{"formula": "CH3C(CH)CH3(ads) → CH3CCH3(ads) + CH(ads) on Mo/Si-terminated t-MoSi2(110)", "xc": "rev-vdW-DF2", "remark": "the barrier may be too low, as DFT didn't follow the whole path", "stretched C–C distance of the dissociating bond in the transition state [angstrom]": 2.15, "rigid-slab imaginary frequency at the first-order saddle point, given as a positive number [cm⁻¹]": 139, "net Bader charge of the adsorbate at the transition state [e]": -1.66, "ZPE correction to Ea,fwd [eV]": -0.06}